DFT results

Within r²SCAN, a (21-34)-oriented surface of silver indium selenide (AgInSe2) (space group R-3m) is found to have a surface formation energy of 0.3 J/m2. Pd4 Sb3 Te5(10-14) (space group R3) was studied in r2SCAN+rVV10, where its surface formation energy equals 0.7 J/m2. Within r²SCAN, Pd2 Sb1(213) (space group I4/mmm) (remark: perhaps lowered by a distortion) is found to have a surface formation energy of 0.9 J/m2. tetragonal pentavanadium trisilicide(112) was studied in r²SCAN, where its surface formation energy equals 2.5 J/m2. Within r²SCAN, the (20-1) surface of Ga4SnO8 (space group C2/m) is found to have a surface formation energy of 0.8 J/m2. Ba15 O48 Sr1 Ti4 Zr12(010) (space group Cm) was studied in r²SCAN, where its surface formation energy equals 1.3 J/m2. Within r²SCAN, Ge2 Mn2 Y1(103) (space group I4/mmm) (spin polarization neglected) is found to have a surface formation energy of 1.1 J/m2. Cd1 Mg2 S3(010) (space group Fdd2) was studied in r²SCAN, where its surface formation energy equals 0.6 J/m2. Within r²SCAN, B4 Ta2 Zr1(001) (space group Immm) is found to have a surface formation energy of 4.0 J/m2. The (100) surface of Co2Te3O8 (space group C2/c) was studied in r2SCAN+rVV10, where its surface formation energy equals 0.7 J/m2. Ba2 La1 O6 Pa1(311) (space group Fm-3m) was studied in r²SCAN (remark: perhaps lowered by a distortion), where its surface formation energy equals 0.9 J/m2. Within r2SCAN+rVV10, O1 Zr2(11-21) (space group P312) is found to have a surface formation energy of 2.1 J/m2. Within r2SCAN+rVV10, the (312) surface of Cd4ZnTe5 (space group I-4) is found to have a surface formation energy of 0.4 J/m2. O32 Pb1 Pt7 S8(10-1) (space group P-1) was studied in r²SCAN (remark: perhaps lowered by a distortion), where its surface formation energy equals 0.6 J/m2. Within r²SCAN, Al8 Mn4 Zr1(111) (space group I4/mmm) is found to have a surface formation energy of 1.7 J/m2. Within r²SCAN, D022 TaNi3(112) (spin polarization neglected) is found to have a surface formation energy of 2.6 J/m2. Within r²SCAN, C2 Er1 W1(001) (space group Pnma) is found to have a surface formation energy of 2.1 J/m2. Within r2SCAN+rVV10, the (001) surface of CuInSnS4 (space group P4122) is found to have a surface formation energy of 0.6 J/m2. The (11-1) surface of FeNiSb4 (space group P21/c) was studied in r²SCAN, where its surface formation energy equals 0.9 J/m2. The (103) surface of TaVW (space group I4mm) was studied in r²SCAN, where its surface formation energy equals 2.9 J/m2. ordered BiTe0.5S2.5(101) (space group P2_1/m) was studied in r2SCAN+rVV10, where its surface formation energy equals 0.3 J/m2. Within r2SCAN+rVV10, a (11-2)-oriented surface of pentasulfur hexanitride (N6S5) (space group C2/c) is found to have a surface formation energy of 0.2 J/m2. Within r²SCAN, In1 La3 O6(110) (space group Cmc2_1) is found to have a surface formation energy of 0.8 J/m2. Al16 As32 Ga15 Sc1(102) (space group I-42m) was studied in r²SCAN, where its surface formation energy equals 1.0 J/m2. The (101) surface of Cu2GeTe2Se (space group Imm2) was studied in r²SCAN, where its surface formation energy equals 0.3 J/m2. Nb1 P1 Rh1(112) (space group Pnma) was studied in r²SCAN, where its surface formation energy equals 1.9 J/m2. Within r²SCAN, the (100) surface of cristobalite-type BPO4 (space group I-4) is found to have a surface formation energy of 0.8 J/m2. The (11-1) surface of Mg4AuTi5O16 (space group P1) was studied in r²SCAN, where its surface formation energy equals 0.9 J/m2. Within GGA-PBEsol, C1 Ga1 Ti3(310) (space group Pm-3m) is found to have a surface formation energy of 2.5 J/m2. Ca1 Cl40 Tl24 Zn7(110) (space group I-4m2) was studied in r²SCAN, where its surface formation energy equals 0.1 J/m2. I2 Se2 V1(021) (space group C2/m) was studied in r²SCAN, where its surface formation energy equals 0.0 J/m2. Hf7 O16 Ru1(010) (space group P1) was studied in r²SCAN (remark: may be polar), where its surface formation energy equals 1.4 J/m2.